Simulation summary

Calculations on Pt2Ir2SiGe3 (space group Pm) with DFT-PBEsol yield an average DOS within approximately ±0.2 eV of the Fermi level of 0.148 states/eV per atom. With optB88-vdW, we obtain for Cd1 Y1 (space group Pm-3m) (remark: doubtful: the average over energy may be far from the value at the Fermi level itself, and can even change the other way) an average DOS within approximately ±0.2 eV of the Fermi level of 1.211 states/eV per atom. With DFT-PBEsol, we obtain for Ag1 In1 Ni1 (space group P3m1) (+2% uniaxial strain along [1-100], other dimensions held) an average DOS within approximately ±0.2 eV of the Fermi level of 0.502 states/eV per atom, a strain energy per atom of 3.684 meV atom⁻¹ and a uniaxial stress σ (positive in tension) of 3.677 GPa. Calculations on C3 Ge2 Hf1 Si4 (space group I-4m2) (-3% uniaxial strain along [001]) with TPSS yield an average DOS within approximately ±0.2 eV of the Fermi level of 0.270 states/eV per atom. With DFT-PBE, we obtain for L21 MnRh2Sn an average DOS within approximately ±0.2 eV of the Fermi level of 0.481 states/eV per atom, a mean magnitude of the group velocity on the Fermi surface of 4.265 10⁵ m/s, a degree of spin polarisation around E_F of 13.56 %, a VRH shear modulus G of 37.40 GPa, an aggregate Young's modulus Y (VRH) of 104.6 GPa and a c11 of 180.4 GPa. With DFT-PBEsol, we obtain for Cd1 Sb2 Sn1 (space group R3m) (+1.5% uniaxial strain along [1-100]) an average DOS within approximately ±0.2 eV of the Fermi level of 0.218 states/eV per atom, a mean magnitude of the group velocity on the Fermi surface of 4.540 10⁵ m/s, a strain energy per atom of 0.912 meV atom⁻¹ and a uniaxial stress σ (positive in tension) of 0.547 GPa. With revPBE, we obtain for ZnCu2 (space group I4/mmm) (+2% biaxial strain in the (001) plane, other dimensions held) an average DOS within approximately ±0.2 eV of the Fermi level of 0.315 states/eV per atom, a mean magnitude of the group velocity on the Fermi surface of 10.89 10⁵ m/s and an average in-plane stress (tensile positive) of 4.033 GPa. Calculations on Ba2 La1 Ru1 S6 (space group R-3) (at 1.5 GPa) with DFT-PBE (remark: doubtful) yield an average DOS within approximately ±0.2 eV of the Fermi level of 0.520 states/eV per atom, a degree of spin polarisation around E_F of -50.24 % and a maximum atom-resolved spin moment of 1.515 μ_B. With DFT (LDA), we obtain for a sheet of VNbS4 (-1% uniaxial strain along a shortest lattice vector) an average DOS within approximately ±0.2 eV of the Fermi level of 0.901 states/eV per atom and a maximum atom-resolved spin moment of 0.001 μ_B. Calculations on Nb1 O6 Sr2 Ti1 (space group I4/m) (+1.5% biaxial strain in the (001) plane) with DFT-PBEsol yield an average DOS within approximately ±0.2 eV of the Fermi level of 0.213 states/eV per atom, a strain energy per atom of 5.298 meV atom⁻¹ and an average in-plane stress (tensile positive) of 4.826 GPa. With DFT-PBE, we obtain for C1 Mo2 N4 Nb3 (space group Amm2) (+1.5% biaxial strain in the (001) plane) an average DOS within approximately ±0.2 eV of the Fermi level of 0.224 states/eV per atom, a strain energy per atom of 10.62 meV atom⁻¹ and an average in-plane stress (tensile positive) of 10.62 GPa. With DFT (r2SCAN), we obtain for Au2 Cu1 Li1 Se2 (space group P-6m2) (remark: doubtful) an average DOS within approximately ±0.2 eV of the Fermi level of 0.118 states/eV per atom. Calculations on In2 N1 Sb1 (space group Cm) with DFT (r2SCAN) yield an average DOS within approximately ±0.2 eV of the Fermi level of 0.154 states/eV per atom. With SCAN, we obtain for Mg1 Si3 (space group P-6m2) an average DOS within approximately ±0.2 eV of the Fermi level of 0.376 states/eV per atom. With LAK, we obtain for Pt1 Sc1 Ta1 Zn1 (space group P4mm) an average DOS within approximately ±0.2 eV of the Fermi level of 0.617 states/eV per atom and a mean magnitude of the group velocity on the Fermi surface of 4.208 10⁵ m/s. With DFT (LDA), we obtain for NiAs-type MoN (space group P63/mmc) (+6.75% shear strain between [1-100] and [11-20]) an average DOS within approximately ±0.2 eV of the Fermi level of 0.487 states/eV per atom and a mean magnitude of the group velocity on the Fermi surface of 6.788 10⁵ m/s. Calculations on Ba1 Fe2 Hf1 Si2 (space group P4mm) (-0.8% biaxial strain in the (100) plane) with DFT (LDA) yield an average DOS within approximately ±0.2 eV of the Fermi level of 0.699 states/eV per atom, a strain energy per atom of 1.202 meV atom⁻¹ and an average in-plane stress (tensile positive) of -1.176 GPa. Calculations on niobium (Nb) (space group Im-3m) with WC yield an average DOS within approximately ±0.2 eV of the Fermi level of 1.530 states/eV per atom and a mean magnitude of the group velocity on the Fermi surface of 5.561 10⁵ m/s. With rev-vdW-DF2, we obtain for Hf3 Te4 (space group R-3m) (+1.5% biaxial strain in the (0001) plane) an average DOS within approximately ±0.2 eV of the Fermi level of 0.765 states/eV per atom. Calculations on In3 Pd3 Sn2 (space group R3m) (at 6 GPa) with DFT (r2SCAN) yield an average DOS within approximately ±0.2 eV of the Fermi level of 0.375 states/eV per atom. With SCAN, we obtain for Fe5 Ni1 (space group Cmmm) (at 7.5 GPa) an average DOS within approximately ±0.2 eV of the Fermi level of 0.592 states/eV per atom, a degree of spin polarisation around E_F of -50.87 % and a maximum atom-resolved spin moment of 2.832 μ_B. Calculations on B2 Ta1 Ti1 (space group R-3m) with vdW-DF-cx yield an average DOS within approximately ±0.2 eV of the Fermi level of 0.367 states/eV per atom and a mean magnitude of the group velocity on the Fermi surface of 6.549 10⁵ m/s. Calculations on Fe3 Ni3 Pt2 (space group P4mm) with DFT-PBEsol yield an average DOS within approximately ±0.2 eV of the Fermi level of 0.828 states/eV per atom, a degree of spin polarisation around E_F of -48.21 % and a maximum atom-resolved spin moment of 2.899 μ_B. With rev-vdW-DF2, we obtain for Ge1 Pb1 Se3 (space group R3m) an average DOS within approximately ±0.2 eV of the Fermi level of 0.459 states/eV per atom.